Calculated properties

rhombohedral Hf2Zr5C7 (R-3m), neutral vacancy on the zirconium sublattice (site 3 of 3), 42-atom simulation cell, with respect to the elemental phases | OFR2 (remark: doubtful: it includes the strain energy of another functional's geometry) | defect formation energy 9.40 eV
Y2Pt3AlGe4 (P-4m2), Si substituting for Ge (site 3 of 3), 1 in 16 | AM05 (remark: doubtful: it includes the strain energy of another functional's geometry) | ΔE_sub -0.54 eV
rhombohedral CoNiCu4 (R-3m) | PBEsol | density of states within about 0.2 eV of the Fermi energy 1.178 states/eV per atom | spin polarisation in the vicinity of the Fermi level -56.18 % | highest spin moment of any atom 1.425 μB
tetragonal Ni4Cu3Zn (100) surface (I4/mmm), 9.9 Å thick film | r2SCAN | γ_surf 2.01 J m⁻²
tetragonal FeRh2Co (100) surface (I-4m2), 3.6 Å thick film | r2SCAN | calculated bandgap energy 0.00 eV
tetragonal Pd2CuIn (I4/mmm) | PET-OMat-S (machine-learned potential) | formation energy from the elements -0.41 eV/atom
monoclinic Ca3Ag2Al9 (C2/m), neutral vacancy on the calcium sublattice (12-fold site), supercell of 28 atoms | PBEsol | density of states within about 0.4 eV of the Fermi energy 0.291 states/eV per atom
Ca2La2Ir (P2/m), Rh substituting for Ir, 1 in 6 | r2SCAN | ΔE_sub 0.22 eV
Pb2Se5 (P1), neutral Pb interstitial, 35-atom cell, Pb-rich | r2SCAN+rVV10+SOC (remark: doubtful: it includes the strain energy of another functional's geometry) | defect formation energy -0.36 eV
rhombohedral GaBPAs (R3m), tin-for-gallium substitution, ε_biaxial = -1.2%, strain plane (0001) in the ordered-cell basis, doping level 1/7 | BEEF-vdW (remark: doubtful) | ΔE_sub 2.17 eV
triclinic SrAg2BiF8 (P-1), neutral silver self-interstitial, supercell of 36 atoms | HSE06 (remark: doubtful: the average over energy may be far from the value at the Fermi level itself, and can even change the other way) | density of states within about 0.4 eV of the Fermi energy 0.356 states/eV per atom
tetragonal Sc2AgSi2 (P4/mbm), neutral xenon interstitial, supercell of 30 atoms | HSE06 | density of states within about 0.4 eV of the Fermi energy 0.304 states/eV per atom
triclinic In5SnSbAs2Te (P1) | PBEsol | formation energy referenced to the P1 phases of In5SnSb3Te and In5SnAs3Te 2.636 meV per atom
orthorhombic Fe3Pt4Ni4 (Immm) | r2SCAN | mean atomic volume 12.9 Å^3/atom
1T-CoSe2, 2D form, 1L | TM | E_vac − EF 5.49 eV
monoclinic NbVO5 (010) surface (P21/m), 7.4 Å thick film | PBEsol | electron affinity χ 5.02 eV
rhombohedral Bi3InO6 (R-3), zinc-for-indium substitution (site 2 of 2), 1/4 substitution | r2SCAN | net μ_spin per cell 1 μB | highest spin moment of any atom 0.077 μB
Ca6PtO8 (Fm-3m), neutral O vacancy (6-fold site), 30-atom cell | HSE03 | calculated largest energy gap near the Fermi level 2.739 eV | net μ_spin per cell 0.000 μB | highest spin moment of any atom 0.001 μB
monoclinic CoPt7Ge4 (Pm) | PET-OMat-S (machine-learned potential) | Debye temperature ΘD from the average sound velocity 166.3 K
tetragonal Ca2BiAs (P4/mmm), neutral bismuth self-interstitial, supercell of 32 atoms | HSE06 | density of states within about 0.4 eV of the Fermi energy 0.387 states/eV per atom
hexagonal Mg14MnBi (P-6m2) | PBEsol+DMFT | maximum dynamically screened moment of a d shell in the paramagnetic state 3.450 μB | maximum equal-time d-shell moment 3.557 μB
orthorhombic VW3Ir4 (Imm2) | BEEF-vdW | mean atomic volume 15.1 Å^3/atom
monoclinic Rh2BiPS2 (P21) | r2SCAN | formation energy from the elements -0.57 eV/atom
tetragonal IrPt3 (100) surface (P4/nmm), 5.5 Å thick film | PBEsol | average nearest-neighbor distance 2.618 Å | slab thickness d between the centres of the outermost atoms 4.678 Å | shortest interatomic distance 2.572 Å
trigonal Sc2TiB6 (P-31m), lutetium-for-scandium substitution, 1/12 substitution | PBEsol | density of states within about 0.4 eV of the Fermi energy 0.263 states/eV per atom
tetragonal VGeSb (100) surface (P4/nmm), 3.6 Å thick film | HSE06 (remark: doubtful) | calculated bandgap energy 0.44 eV
tetragonal BaMgCu (100) surface (P4/nmm), 6.5 Å thick film | r2SCAN | density of states within about 0.2 eV of the Fermi energy 1.097 states/eV per atom
BiRhBr6, neutral vacancy on the rhodium sublattice in a sheet, 32-atom simulation cell, with respect to the elemental phases | PBEsol | defect formation energy 3.23 eV
hexagonal YGaO3 (P63cm), cadmium-for-gallium substitution, 1/6 substitution | DSH | calculated largest energy gap near the Fermi level 3.561 eV | calculated energy gap between occupied and unoccupied states 2.211 eV | net μ_spin per cell 1 μB | highest spin moment of any atom 0.282 μB
Pb4Hf2Ti2SeO11 (P1), far pair | PET-OMat-S (machine-learned potential) | defect pairing energy (negative when pairing is favourable) 0.383 eV
Zr10CrSb4As (C2), neutral Zr vacancy (6-fold site), 32-atom cell | r2SCAN+SOC (remark: doubtful: the average over energy may be far from the value at the Fermi level itself, and can even change the other way) | density of states within about 0.4 eV of the Fermi energy 0.754 states/eV per atom
monoclinic Sb2ScBiSe3Te3 (Pm) | PBE0 | calculated bandgap energy 1.58 eV